formula & case & functional & largest C-Si bond length inside the adsorbate [Å] \\
\hline
Cu(vtms) adsorbed on Al/Cu-terminated θ-CuAl2(101) & vtms: vinyltrimethylsilane, SiC5H12 & rev-vdW-DF2 & 1.90 \\